Computed values

* bare Ir(111) surface, surface Ir atom (bonded to 9 Ir, and to 2 C of the adsorbate; 0.2 Å above the adsorbate-free surface's top heavy atom) beside intact adsorbed Ir(acac)3, surface coverage 0.63 nm⁻²: RPBE ΔSCF on r2SCAN+rVV10 geometries (remark: its lab check passed, but had no case like this) Ir 4f7/2 binding energy (referenced to the Fermi level, calibrated to one measured line) 60.70 eV, binding energy offset of the iridium 4f7/2 photoemission peak from the substrate's own peak -0.11 eV